First-principles data

Mn$_2$Fe$_5$Co [P3m1] was studied in MEAM (force field), where its G$_{VRH}$ equals 46.88 GPa, its Young's modulus (Voigt–Reuss–Hill average) equals 128.8 GPa, its elastic stiffness c11 equals 236.9 GPa, its elastic stiffness c12 equals 145.6 GPa, its elastic stiffness c13 equals 122.7 GPa and its elastic stiffness c33 equals 271.9 GPa.

Pt$_2$Ni$_5$ [C2/m] was studied in MEAM (force field), where its G$_{VRH}$ equals 79.61 GPa, its Young's modulus (Voigt–Reuss–Hill average) equals 211.8 GPa, its Poisson's ratio (Voigt–Reuss–Hill average) equals 0.330, its polycrystalline longitudinal sound velocity equals 4.852 km s⁻¹, its speed of sound (shear waves, polycrystal) equals 2.442 km s⁻¹ and its Debye temperature from elastic constants equals 354.6 K.

Within SevenNet-0 (machine-learned potential), VPtB [Cmcm] is found to have a G$_{VRH}$ of 62.83 GPa, a Young's modulus (Voigt–Reuss–Hill average) of 175.7 GPa, a Poisson's ratio (Voigt–Reuss–Hill average) of 0.398, a polycrystalline longitudinal sound velocity of 5.473 km s⁻¹, a speed of sound (shear waves, polycrystal) of 2.254 km s⁻¹ and a Debye temperature from elastic constants of 336.5 K.

Ga$_2$SeTe$_2$ [Cc] was studied in PET-MAD-S 1.6 (machine-learned potential), where its G$_{VRH}$ equals 18.73 GPa, its Young's modulus (Voigt–Reuss–Hill average) equals 45.49 GPa, its Poisson's ratio (Voigt–Reuss–Hill average) equals 0.214, its polycrystalline longitudinal sound velocity equals 3.139 km s⁻¹, its speed of sound (shear waves, polycrystal) equals 1.893 km s⁻¹ and its Debye temperature from elastic constants equals 200.4 K.

Within SevenNet-l3i5 (machine-learned potential), La2SeSO2 [Cmc21, No. 36] is found to have a G$_{VRH}$ of 33.58 GPa, a Young's modulus (Voigt–Reuss–Hill average) of 88.48 GPa, a highest phonon frequency at q = 0 for the cell used in the calculation of 460.8 cm^-1, a mixing energy relative to LaSO and LaSeO in the Cmce structure of 5.367 meV/atom, a Poisson's ratio (Voigt–Reuss–Hill average) of 0.317 and a polycrystalline longitudinal sound velocity of 4.679 km s⁻¹.

Y6RuGa2 [P-62m] was studied in SevenNet-l3i5 (machine-learned potential), where its G$_{VRH}$ equals 13.38 GPa, its Young's modulus (Voigt–Reuss–Hill average) equals 37.52 GPa, its elastic stiffness c11 equals 78.07 GPa, its elastic stiffness c12 equals 51.24 GPa, its elastic stiffness c13 equals 59.36 GPa and its elastic stiffness c33 equals 80.23 GPa.

Hf3Zr5In2Bi2 [Imm2] was studied in SevenNet-0 (machine-learned potential), where its G$_{VRH}$ equals 25.10 GPa, its Young's modulus (Voigt–Reuss–Hill average) equals 69.64 GPa, its highest phonon frequency at q = 0 for the cell used in the calculation equals 139.0 cm^-1, its mixing energy relative to Hf$_4$InBi and Zr$_4$InBi in the Cmmm structure equals -0.147 meV/atom, its Poisson's ratio (Voigt–Reuss–Hill average) equals 0.387 and its polycrystalline longitudinal sound velocity equals 3.725 km s⁻¹.

BSi2P [I-42d] was studied in PBEsol, where its G$_{VRH}$ equals 96.18 GPa, its Young's modulus (Voigt–Reuss–Hill average) equals 229.1 GPa, its elastic stiffness c11 equals 221.6 GPa, its elastic stiffness c12 equals 75.56 GPa and its elastic stiffness c13 equals 74.79 GPa.

Within SevenNet-l3i5 (machine-learned potential), Zr$_2$PdAl$_2$ [P4/mbm] (remark: doubtful: the cell is unstable against strain in DFT) is found to have a G$_{VRH}$ of 41.32 GPa, a Young's modulus (Voigt–Reuss–Hill average) of 109.7 GPa, an elastic stiffness c11 of 155.7 GPa, an elastic stiffness c12 of 105.1 GPa, an elastic stiffness c13 of 81.38 GPa and an elastic stiffness c33 of 124.6 GPa.

Within MACE-MPA-0+D3(BJ) (machine-learned potential), SrBiO$_3$ [R3] is found to have a G$_{VRH}$ of 34.44 GPa, a Young's modulus (Voigt–Reuss–Hill average) of 91.13 GPa, an elastic stiffness c11 of 156.7 GPa, an elastic stiffness c12 of 95.78 GPa, an elastic stiffness c13 of 51.57 GPa and an elastic stiffness c33 of 101.4 GPa.

Within PET-OMAD-S (machine-learned potential), InGa$_3$As$_2$Sb$_2$ [Cmm2] is found to have a G$_{VRH}$ of 28.13 GPa, a Young's modulus (Voigt–Reuss–Hill average) of 71.51 GPa, a Poisson's ratio (Voigt–Reuss–Hill average) of 0.271 and a Vickers hardness H$_V$ from an empirical formula of 4.248 GPa.

Within PET-OMAD-S (machine-learned potential), Ag$_4$AlGaB$_2$S$_8$ [C2] is found to have a G$_{VRH}$ of 21.33 GPa, a Young's modulus (Voigt–Reuss–Hill average) of 58.94 GPa, a highest phonon frequency at q = 0 for the cell used in the calculation of 632.7 cm^-1, a mixing energy relative to Ag$_2$GaBS$_4$ and Ag$_2$AlBS$_4$ in the I-4 structure of -0.069 meV/atom, a Poisson's ratio (Voigt–Reuss–Hill average) of 0.382 and a polycrystalline longitudinal sound velocity of 4.927 km s⁻¹.

Within PET-OMat-S+D3(BJ) (machine-learned potential), Sb2SSe2 [Cm] is found to have a G$_{VRH}$ of 17.51 GPa, a Young's modulus (Voigt–Reuss–Hill average) of 45.45 GPa and a Poisson's ratio (Voigt–Reuss–Hill average) of 0.298.

Within PBEsol, RuNbO$_4$ [I4$_1$md] (remark: doubtful) is found to have a G$_{VRH}$ of 103.2 GPa, a Young's modulus (Voigt–Reuss–Hill average) of 272.8 GPa, an elastic stiffness c11 of 558.8 GPa, an elastic stiffness c12 of 48.78 GPa, an elastic stiffness c13 of 179.9 GPa and an elastic stiffness c33 of 365.4 GPa.

Within MACE-MPA-0 (machine-learned potential), Hf2ZrIrAu2Al3 [Amm2] is found to have a G$_{VRH}$ of 57.37 GPa, a Young's modulus (Voigt–Reuss–Hill average) of 152.3 GPa, a Poisson's ratio (Voigt–Reuss–Hill average) of 0.328, a polycrystalline longitudinal sound velocity of 4.438 km s⁻¹, a speed of sound (shear waves, polycrystal) of 2.248 km s⁻¹ and a Debye temperature from elastic constants of 285.6 K.

Within PET-OMAD-S (machine-learned potential), NbW2Mo4 [I4mm] is found to have a G$_{VRH}$ of 94.30 GPa, a Young's modulus (Voigt–Reuss–Hill average) of 251.6 GPa, an elastic stiffness c11 of 409.9 GPa, an elastic stiffness c12 of 174.6 GPa, an elastic stiffness c13 of 174.4 GPa and an elastic stiffness c33 of 404.1 GPa.

niobium carbide [Amm2] was studied in SevenNet-0 (machine-learned potential), where its G$_{VRH}$ equals 111.6 GPa, its Young's modulus (Voigt–Reuss–Hill average) equals 290.6 GPa, its elastic stiffness c11 equals 367.3 GPa, its elastic stiffness c12 equals 123.5 GPa, its elastic stiffness c13 equals 177.1 GPa and its elastic stiffness c33 equals 593.4 GPa. When NbC (Fm-3m) is measured, the Young's modulus is 580 GPa. When NbC (cubic, Fm-3m) is measured, the shear modulus is 200 GPa (293 K).

Within PET-OMAD-S (machine-learned potential), Ta$_8$Au [I4/mmm] is found to have a G$_{VRH}$ of 49.36 GPa, a Young's modulus (Voigt–Reuss–Hill average) of 136.3 GPa, an elastic stiffness c11 of 234.7 GPa, an elastic stiffness c12 of 167.1 GPa, an elastic stiffness c13 of 169.5 GPa and an elastic stiffness c33 of 232.8 GPa.

Within PBEsol, CsKO8BrCl [R3m] is found to have a G$_{VRH}$ of 5.49 GPa, a Young's modulus (Voigt–Reuss–Hill average) of 14.65 GPa, a highest phonon frequency at q = 0 for the cell used in the calculation of 1070 cm^-1, a mixing energy relative to CsKO$_8$Cl$_2$ and CsKO$_8$Br$_2$ in the R-3m structure of 1.138 meV/atom, a Poisson's ratio (Voigt–Reuss–Hill average) of 0.334 and a polycrystalline longitudinal sound velocity of 2.616 km s⁻¹.

Within PBEsol, K$_2$Pb$_2$Ge$_2$O$_7$ [P-3] is found to have a G$_{VRH}$ of 21.07 GPa, a Young's modulus (Voigt–Reuss–Hill average) of 54.01 GPa, an elastic stiffness c11 of 89.54 GPa, an elastic stiffness c12 of 38.29 GPa, an elastic stiffness c13 of 18.68 GPa and an elastic stiffness c33 of 56.90 GPa.

Within SevenNet-0+D3(BJ) (machine-learned potential), CuC$_4$N$_3$ [Ima2] (remark: doubtful: it relaxed to a cell whose proportions differ from the given one's by over 8%) is found to have a G$_{VRH}$ of 7.00 GPa, a Young's modulus (Voigt–Reuss–Hill average) of 19.24 GPa, a highest phonon frequency at q = 0 for the cell used in the calculation of 2287 cm^-1 and a Poisson's ratio (Voigt–Reuss–Hill average) of 0.375.

NbGa [I41/amd] was studied in PET-OMAD-S (machine-learned potential), where its G$_{VRH}$ equals 77.38 GPa, its Young's modulus (Voigt–Reuss–Hill average) equals 199.1 GPa, its elastic stiffness c11 equals 234.1 GPa, its elastic stiffness c12 equals 131.9 GPa, its elastic stiffness c13 equals 93.36 GPa and its elastic stiffness c33 equals 293.9 GPa.

InGa3TeSe2S [Pm] was studied in PET-OMAD-S+D3(BJ) (machine-learned potential), where its G$_{VRH}$ equals 18.30 GPa, its Young's modulus (Voigt–Reuss–Hill average) equals 46.46 GPa, its highest phonon frequency at q = 0 for the cell used in the calculation equals 317.3 cm^-1, its mixing energy relative to In$_4$TeSe$_2$S and Ga$_4$TeSe$_2$S in the Pm structure equals 24.54 meV/atom and its Poisson's ratio (Voigt–Reuss–Hill average) equals 0.270.

Ca$_2$Li$_8$AsP$_3$ [Pm] was studied in PET-OMat-S (machine-learned potential), where its G$_{VRH}$ equals 37.23 GPa, its Young's modulus (Voigt–Reuss–Hill average) equals 86.59 GPa, its highest phonon frequency at q = 0 for the cell used in the calculation equals 486.0 cm^-1, its mixing energy relative to CaLi$_4$P$_2$ and CaLi$_4$As$_2$ in the R-3m structure equals 2.014 meV/atom, its Poisson's ratio (Voigt–Reuss–Hill average) equals 0.163 and its polycrystalline longitudinal sound velocity equals 6.598 km s⁻¹.

Ta$_3$NbPt$_{12}$ [Fmm2] was studied in PET-OMat-S (machine-learned potential), where its G$_{VRH}$ equals 95.92 GPa, its Young's modulus (Voigt–Reuss–Hill average) equals 255.5 GPa, its highest phonon frequency at q = 0 for the cell used in the calculation equals 190.8 cm^-1, its mixing energy relative to TaPt$_3$ and NbPt$_3$ in the Pmmn structure equals -0.426 meV/atom, its Poisson's ratio (Voigt–Reuss–Hill average) equals 0.332 and its polycrystalline longitudinal sound velocity equals 4.429 km s⁻¹.

Within PBEsol, GaBiTe2 [R-3m] is found to have a G$_{VRH}$ of 29.39 GPa, a Young's modulus (Voigt–Reuss–Hill average) of 70.46 GPa, an elastic stiffness c11 of 76.58 GPa, an elastic stiffness c12 of 13.06 GPa, an elastic stiffness c13 of 27.79 GPa and an elastic stiffness c33 of 60.11 GPa.

Within PBEsol, W$_2$AlGaSe$_8$ [Cm] is found to have a G$_{VRH}$ of 33.58 GPa, a Young's modulus (Voigt–Reuss–Hill average) of 86.08 GPa, a highest phonon frequency at q = 0 for the cell used in the calculation of 333.9 cm^-1, a mixing energy relative to WAlSe$_4$ and WGaSe$_4$ in the C2/m structure of 1.003 meV/atom, a Poisson's ratio (Voigt–Reuss–Hill average) of 0.282 and a polycrystalline longitudinal sound velocity of 3.903 km s⁻¹.

Within SevenNet-l3i5 (machine-learned potential), Mo$_3$PbO$_8$ [Immm] is found to have a G$_{VRH}$ of 54.26 GPa, a Young's modulus (Voigt–Reuss–Hill average) of 139.7 GPa, a highest phonon frequency at q = 0 for the cell used in the calculation of 615.2 cm^-1, a Poisson's ratio (Voigt–Reuss–Hill average) of 0.287, a polycrystalline longitudinal sound velocity of 5.255 km s⁻¹ and a speed of sound (shear waves, polycrystal) of 2.872 km s⁻¹.

Within PET-OMat-S (machine-learned potential), W$_3$Ta$_2$NbPt$_6$ [C2/m] is found to have a G$_{VRH}$ of 126.8 GPa, a Young's modulus (Voigt–Reuss–Hill average) of 326.4 GPa, a highest phonon frequency at q = 0 for the cell used in the calculation of 219.5 cm^-1, a mixing energy relative to WNbPt$_2$ and WTaPt$_2$ in the Cmmm structure of -1.080 meV/atom, a Poisson's ratio (Voigt–Reuss–Hill average) of 0.287 and a polycrystalline longitudinal sound velocity of 4.747 km s⁻¹.

Within PET-OMat-S (machine-learned potential), TaNbAu$_4$ [Cmmm] is found to have a G$_{VRH}$ of 64.66 GPa, a Young's modulus (Voigt–Reuss–Hill average) of 173.4 GPa, a mixing energy relative to NbAu$_2$ and TaAu$_2$ in the P6/mmm structure of 0.529 meV/atom, a Poisson's ratio (Voigt–Reuss–Hill average) of 0.341, a polycrystalline longitudinal sound velocity of 3.989 km s⁻¹ and a speed of sound (shear waves, polycrystal) of 1.961 km s⁻¹.

Within SevenNet-0 (machine-learned potential), La6Ga2BC [Cm] is found to have a G$_{VRH}$ of 9.10 GPa, a Young's modulus (Voigt–Reuss–Hill average) of 25.17 GPa, a highest phonon frequency at q = 0 for the cell used in the calculation of 319.4 cm^-1, a Poisson's ratio (Voigt–Reuss–Hill average) of 0.383, a polycrystalline longitudinal sound velocity of 2.857 km s⁻¹ and a speed of sound (shear waves, polycrystal) of 1.246 km s⁻¹.

Within MACE-MPA-0 (machine-learned potential), Mn$_3$Co$_2$Ge$_3$ [P6$_3$/mcm] is found to have a G$_{VRH}$ of 68.79 GPa, a Young's modulus (Voigt–Reuss–Hill average) of 172.3 GPa, an elastic stiffness c11 of 241.4 GPa, an elastic stiffness c12 of 90.42 GPa, an elastic stiffness c13 of 34.40 GPa and an elastic stiffness c33 of 246.8 GPa.